Calculated properties

compound	system	functional	remark	result
amorphous In-Ga-Zn oxide (In:Ga:Zn = 1:1:4)	Zn atom (bonded to 4 O; 3.37 Å from the defect) at an O vacancy (charge 0; the missing O was bonded to 3 Zn; nearest metals Zn at 1.6 Å, Zn at 1.7 Å, Zn at 2.1 Å, Zn at 3.0 Å and Zn at 3.0 Å)	r²SCAN	not checked against measurements; a learned potential made the glass; with the core hole its sign may differ	initial-state Zn 1s binding-energy shift (relative to its element's mean in the defect-free film) -0.05 eV; initial-state Zn 1s binding-energy shift (relative to the same atom without the defect) 0.08 eV
amorphous In-Ga-Zn oxide (In:Ga:Zn = 1:3:6)	Zn atom (bonded to 4 O; 2.85 Å from the defect) at an O vacancy holding one H (charge +1; as H on metal; the missing O was bonded to 1 In, 1 Ga and 2 Zn; nearest metals Zn at 1.9 Å, Zn at 2.0 Å, Ga at 2.4 Å, In at 2.4 Å and Zn at 2.9 Å)	r²SCAN	not checked against measurements; a learned potential made the glass; without the cell's charged background, about 0.2 eV higher per unit of positive charge; with the core hole its sign may differ	initial-state Zn 1s binding-energy shift (relative to its element's mean in the defect-free film) 0.40 eV; initial-state Zn 1s binding-energy shift (relative to the same atom without the defect) 0.08 eV
amorphous phase of In-Ga-Zn-O with 2:1:2 cation stoichiometry	Zn atom (bonded to 3 O; to 4 O without the defect; 2.49 Å from the defect) at an O vacancy with one H 2.2 Å away (charge -1; as H on metal; the missing O was bonded to 1 In and 3 Zn; the metals nearest to the vacant site are Zn at 1.5 Å, In at 1.9 Å, Zn at 2.4 Å, Zn at 2.5 Å and Zn at 3.7 Å)	r²SCAN	not checked against measurements; a learned potential made the glass; metals trap two of the electrons, and in HSE06 such forms are almost never as stable as charge +1; without the cell's charged background, about 0.2 eV higher per unit of positive charge; with the core hole its sign may differ	initial-state Zn 1s binding-energy shift (relative to its element's mean in the defect-free film) 0.92 eV; initial-state Zn 1s binding-energy shift (relative to the same atom without the defect) 0.60 eV
amorphous ternary oxide containing indium and zinc in a mole ratio of 1 to 3	Zn atom (bonded to 4 O; 3.42 Å from the defect) at interstitial H (charge -1; as H on metal; nearest metals Zn at 1.6 Å, In at 1.9 Å, Zn at 2.4 Å, Zn at 3.1 Å and Zn at 3.4 Å)	r²SCAN	not checked against measurements; a learned potential made the glass; usually not the lowest form at this charge; without the cell's charged background, about 0.2 eV higher per unit of positive charge; with the core hole its sign may differ	initial-state Zn 1s binding-energy shift (relative to its element's mean in the defect-free film) 0.69 eV; initial-state Zn 1s binding-energy shift (relative to the same atom without the defect) 0.15 eV
amorphous ternary oxide containing gallium and zinc in a mole ratio of 5 to 1	Zn atom (bonded to 5 O; 3.30 Å from the defect) at an O vacancy (charge 0; the missing O was bonded to 3 Ga; nearest metals Ga at 1.2 Å, Ga at 1.7 Å, Ga at 2.6 Å, Ga at 3.1 Å and Ga at 3.1 Å)	r²SCAN	not checked against measurements; a learned potential made the glass; includes a lasting rearrangement of the glass; with the core hole its sign may differ	initial-state Zn 1s binding-energy shift (relative to its element's mean in the defect-free film) -0.01 eV; initial-state Zn 1s binding-energy shift (relative to the same atom without the defect) -0.24 eV
amorphous ternary oxide containing indium and zinc in a mole ratio of 2 to 1	Zn atom (bonded to 4 O; 3.48 Å from the defect) at interstitial H (charge -1; as H on metal; nearest metals In at 1.8 Å, In at 1.9 Å, Zn at 2.6 Å, In at 3.2 Å and Zn at 3.5 Å)	r²SCAN	not checked against measurements; a learned potential made the glass; usually not the lowest form at this charge; without the cell's charged background, about 0.2 eV higher per unit of positive charge; with the core hole its sign may differ	initial-state Zn 1s binding-energy shift (relative to its element's mean in the defect-free film) -0.39 eV; initial-state Zn 1s binding-energy shift (relative to the same atom without the defect) 0.11 eV
am-InGaZnO4	Zn atom (bonded to 4 O; 3.65 Å from the defect) at an O vacancy holding one H (charge -1; as H on metal; the missing O was bonded to 2 Ga and 1 Zn; nearest metals Ga at 1.5 Å, Ga at 1.5 Å, Zn at 2.0 Å, Zn at 3.8 Å and In at 3.8 Å)	r²SCAN	not checked against measurements; a learned potential made the glass; metals trap two of the electrons, and in HSE06 such forms are almost never as stable as charge +1; without the cell's charged background, about 0.2 eV higher per unit of positive charge; with the core hole its sign may differ	initial-state Zn 1s binding-energy shift (relative to its element's mean in the defect-free film) -0.19 eV; initial-state Zn 1s binding-energy shift (relative to the same atom without the defect) -0.07 eV
amorphous ternary oxide containing gallium and zinc in a mole ratio of 1 to 2	Zn atom (bonded to 3 O; to 4 O without the defect; 1.85 Å from the defect) at an O vacancy (charge +2; the missing O was bonded to 3 Zn; nearest metals Zn at 1.8 Å, Zn at 1.9 Å, Ga at 3.0 Å, Ga at 3.1 Å and Ga at 3.2 Å)	r²SCAN	not checked against measurements; a learned potential made the glass; includes a lasting rearrangement of the glass; without the cell's charged background, about 0.2 eV higher per unit of positive charge; with the core hole its sign may differ	initial-state Zn 1s binding-energy shift (relative to its element's mean in the defect-free film) 0.62 eV; initial-state Zn 1s binding-energy shift (relative to the same atom without the defect) 0.90 eV
amorphous ternary oxide containing indium and zinc in a mole ratio of 1 to 2	Zn atom (bonded to 4 O; 2.35 Å from the defect) at an O vacancy holding two H (charge +2; as one H on metal and a hydroxyl; the missing O was bonded to 1 In and 3 Zn; nearest metals Zn at 1.9 Å, Zn at 2.0 Å, In at 2.2 Å, Zn at 2.2 Å and Zn at 2.8 Å)	r²SCAN	not checked against measurements; a learned potential made the glass; without the cell's charged background, about 0.2 eV higher per unit of positive charge; with the core hole its sign may differ	initial-state Zn 1s binding-energy shift (relative to its element's mean in the defect-free film) 0.03 eV; initial-state Zn 1s binding-energy shift (relative to the same atom without the defect) 0.18 eV
amorphous phase of In-Ga-Zn-O with 2:3:1 cation stoichiometry	Zn atom (bonded to 3 O and 1 H; to 4 O without the defect; 1.72 Å from the defect) at an O vacancy with one H 2.0 Å away (charge -1; as H on metal; the missing O was bonded to 1 In and 2 Ga; the metals nearest to the vacant site are In at 1.5 Å, Ga at 2.0 Å, Ga at 2.6 Å, Zn at 3.3 Å and Ga at 3.4 Å)	r²SCAN	not checked against measurements; a learned potential made the glass; it may ionize in a larger cell; metals trap two of the electrons, and in HSE06 such forms are almost never as stable as charge +1; without the cell's charged background, about 0.2 eV higher per unit of positive charge; with the core hole its sign may differ	initial-state Zn 1s binding-energy shift (relative to its element's mean in the defect-free film) -0.39 eV; initial-state Zn 1s binding-energy shift (relative to the same atom without the defect) -0.08 eV
amorphous ternary oxide containing gallium and zinc in a mole ratio of 1 to 1	Zn atom (bonded to 5 O; 3.50 Å from the defect) at an O vacancy (charge +2; the missing O was bonded to 1 Ga and 3 Zn; nearest metals Ga at 2.1 Å, Zn at 2.7 Å, Zn at 2.8 Å, Zn at 2.9 Å and Ga at 3.2 Å)	r²SCAN	not checked against measurements; a learned potential made the glass; includes a lasting rearrangement of the glass; without the cell's charged background, about 0.2 eV higher per unit of positive charge; with the core hole its sign may differ	initial-state Zn 1s binding-energy shift (relative to its element's mean in the defect-free film) 0.29 eV; initial-state Zn 1s binding-energy shift (relative to the same atom without the defect) 0.13 eV
amorphous phase of In-Ga-Zn-O with 2:1:1 cation stoichiometry	Zn atom (neighbours O at 1.94, 1.96, 1.98 and 2.01 Å; nearest metal Zn at 2.77 Å), undefected host, quenched structure no. 8	r²SCAN	not checked against measurements; a learned potential made the glass	initial-state Zn 1s binding-energy shift (relative to its element's mean in the defect-free film) -0.29 eV
amorphous In-Ga-Zn oxide (In:Ga:Zn = 3:1:1)	Zn atom (bonded to 4 O; 2.69 Å from the defect) at interstitial H (charge -1; as a hydroxyl; nearest metals Zn at 2.4 Å, Zn at 2.7 Å, In at 2.7 Å, In at 2.9 Å and In at 2.9 Å)	r²SCAN	not checked against measurements; a learned potential made the glass; metals trap two of the electrons, and in HSE06 such forms are almost never as stable as charge +1; includes a lasting rearrangement of the glass; without the cell's charged background, about 0.2 eV higher per unit of positive charge; with the core hole its sign may differ	initial-state Zn 1s binding-energy shift (relative to its element's mean in the defect-free film) -0.09 eV; initial-state Zn 1s binding-energy shift (relative to the same atom without the defect) 0.03 eV
amorphous phase of In-Ga-Zn-O with 5:1:6 cation stoichiometry	Zn atom (bonded to 4 O; 3.05 Å from the defect) at interstitial H (charge -1; as a hydroxyl; nearest metals Zn at 2.3 Å, Zn at 2.6 Å, In at 2.7 Å, In at 2.9 Å and In at 2.9 Å)	r²SCAN	not checked against measurements; a learned potential made the glass; it may ionize in a larger cell; metals trap two of the electrons, and in HSE06 such forms are almost never as stable as charge +1; includes a lasting rearrangement of the glass; without the cell's charged background, about 0.2 eV higher per unit of positive charge; with the core hole its sign may differ	initial-state Zn 1s binding-energy shift (relative to its element's mean in the defect-free film) 0.08 eV; initial-state Zn 1s binding-energy shift (relative to the same atom without the defect) 0.23 eV
amorphous Ga-Zn oxide (Ga:Zn = 2:1)	Zn atom (bonded to 4 O; 3.93 Å from the defect) at an O vacancy (charge 0; the missing O was bonded to 2 Ga and 1 Zn; nearest metals Ga at 1.4 Å, Ga at 1.7 Å, Zn at 2.3 Å, Ga at 3.1 Å and Ga at 3.1 Å)	r²SCAN	not checked against measurements; a learned potential made the glass; with the core hole its sign may differ	initial-state Zn 1s binding-energy shift (relative to its element's mean in the defect-free film) -0.58 eV; initial-state Zn 1s binding-energy shift (relative to the same atom without the defect) 0.01 eV
amorphous ternary oxide containing indium and zinc in a mole ratio of 1 to 5	Zn atom (bonded to 5 O; 3.87 Å from the defect) at an O vacancy (charge 0; the missing O was bonded to 4 Zn; nearest metals Zn at 1.6 Å, Zn at 1.7 Å, Zn at 1.8 Å, Zn at 2.0 Å and Zn at 3.4 Å)	r²SCAN	not checked against measurements; a learned potential made the glass; with the core hole its sign may differ	initial-state Zn 1s binding-energy shift (relative to its element's mean in the defect-free film) -0.67 eV; initial-state Zn 1s binding-energy shift (relative to the same atom without the defect) -0.16 eV
amorphous phase of In-Ga-Zn-O with 1:4:1 cation stoichiometry	Zn atom (bonded to 5 O; 3.92 Å from the defect) at an O vacancy holding one H (charge -1; as H on metal; the missing O was bonded to 3 Ga; nearest metals Ga at 1.6 Å, Ga at 1.7 Å, Ga at 2.1 Å, Ga at 3.4 Å and Ga at 3.5 Å)	r²SCAN	not checked against measurements; a learned potential made the glass; metals trap two of the electrons, and in HSE06 such forms are almost never as stable as charge +1; without the cell's charged background, about 0.2 eV higher per unit of positive charge; with the core hole its sign may differ	initial-state Zn 1s binding-energy shift (relative to its element's mean in the defect-free film) -0.48 eV; initial-state Zn 1s binding-energy shift (relative to the same atom without the defect) -0.15 eV
amorphous phase of In-Ga-Zn-O with 10:1:1 cation stoichiometry	Zn atom (bonded to 5 O; 2.63 Å from the defect) at an O vacancy holding one H (charge -1; as H on metal; the missing O was bonded to 4 In; nearest metals In at 2.0 Å, In at 2.4 Å, Zn at 2.6 Å, In at 2.8 Å and In at 2.8 Å)	r²SCAN	not checked against measurements; a learned potential made the glass; it may ionize in a larger cell; metals trap two of the electrons, and in HSE06 such forms are almost never as stable as charge +1; includes a lasting rearrangement of the glass; without the cell's charged background, about 0.2 eV higher per unit of positive charge; with the core hole its sign may differ	initial-state Zn 1s binding-energy shift (relative to its element's mean in the defect-free film) 0.11 eV; initial-state Zn 1s binding-energy shift (relative to the same atom without the defect) 0.12 eV
amorphous phase of In-Ga-Zn-O with 3:2:1 cation stoichiometry	Zn atom (bonded to 5 O; 3.80 Å from the defect) at an O vacancy with one H 2.8 Å away (charge -1; as H on metal; the missing O was bonded to 4 In; the metals nearest to the vacant site are In at 1.7 Å, In at 2.0 Å, In at 2.2 Å, In at 2.4 Å and Ga at 3.4 Å)	r²SCAN	not checked against measurements; a learned potential made the glass; it may ionize in a larger cell; metals trap two of the electrons, and in HSE06 such forms are almost never as stable as charge +1; without the cell's charged background, about 0.2 eV higher per unit of positive charge; with the core hole its sign may differ	initial-state Zn 1s binding-energy shift (relative to its element's mean in the defect-free film) -0.02 eV; initial-state Zn 1s binding-energy shift (relative to the same atom without the defect) 0.20 eV
amorphous In-Zn oxide (In:Zn = 1:1)	Zn atom (bonded to 4 O; 3.46 Å from the defect) at interstitial H (charge -1; as H on metal; nearest metals Zn at 1.7 Å, Zn at 1.7 Å, Zn at 2.1 Å, In at 3.4 Å and Zn at 3.5 Å)	r²SCAN	not checked against measurements; a learned potential made the glass; usually not the lowest form at this charge; includes a lasting rearrangement of the glass; without the cell's charged background, about 0.2 eV higher per unit of positive charge; with the core hole its sign may differ	initial-state Zn 1s binding-energy shift (relative to its element's mean in the defect-free film) 0.06 eV; initial-state Zn 1s binding-energy shift (relative to the same atom without the defect) 0.08 eV
amorphous phase of In-Ga-Zn-O with 1:1:2 cation stoichiometry	Zn atom (bonded to 4 O; 3.56 Å from the defect) at an O vacancy holding two H (charge +2; as one H on metal and a hydroxyl; the missing O was bonded to 1 In, 1 Ga and 2 Zn; nearest metals Zn at 2.0 Å, Zn at 2.0 Å, In at 2.2 Å, Ga at 2.4 Å and Zn at 3.4 Å)	r²SCAN	not checked against measurements; a learned potential made the glass; without the cell's charged background, about 0.2 eV higher per unit of positive charge; with the core hole its sign may differ	initial-state Zn 1s binding-energy shift (relative to its element's mean in the defect-free film) -0.12 eV; initial-state Zn 1s binding-energy shift (relative to the same atom without the defect) 0.04 eV
amorphous ternary oxide containing gallium and zinc in a mole ratio of 1 to 5	Zn atom (bonded to 4 O; 3.64 Å from the defect) at interstitial H (charge +1; as a hydroxyl; nearest metals Zn at 2.3 Å, Zn at 2.5 Å, Zn at 2.5 Å, Zn at 2.6 Å and Zn at 2.7 Å)	r²SCAN	not checked against measurements; a learned potential made the glass; without the cell's charged background, about 0.2 eV higher per unit of positive charge; with the core hole its sign may differ	initial-state Zn 1s binding-energy shift (relative to its element's mean in the defect-free film) -0.33 eV; initial-state Zn 1s binding-energy shift (relative to the same atom without the defect) 0.00 eV
amorphous phase of In-Ga-Zn-O with 1:2:1 cation stoichiometry	Zn atom (bonded to 4 O; 2.79 Å from the defect) at an O vacancy (charge 0; the missing O was bonded to 1 In and 2 Ga; nearest metals Ga at 1.6 Å, In at 1.9 Å, Ga at 2.4 Å, Zn at 2.8 Å and In at 3.6 Å)	r²SCAN	not checked against measurements; a learned potential made the glass; with the core hole its sign may differ	initial-state Zn 1s binding-energy shift (relative to its element's mean in the defect-free film) -0.06 eV; initial-state Zn 1s binding-energy shift (relative to the same atom without the defect) 0.15 eV
amorphous In-Ga-Zn oxide (In:Ga:Zn = 2:1:3)	Zn atom (bonded to 4 O; 3.23 Å from the defect) at interstitial H (charge -1; as a hydroxyl; nearest metals Ga at 2.3 Å, In at 2.7 Å, Zn at 2.7 Å, In at 2.9 Å and In at 3.0 Å)	r²SCAN	not checked against measurements; a learned potential made the glass; the structure isn't a minimum in HSE06; it may ionize in a larger cell; metals trap two of the electrons, and in HSE06 such forms are almost never as stable as charge +1; without the cell's charged background, about 0.2 eV higher per unit of positive charge; with the core hole its sign may differ	initial-state Zn 1s binding-energy shift (relative to its element's mean in the defect-free film) 0.13 eV; initial-state Zn 1s binding-energy shift (relative to the same atom without the defect) -0.41 eV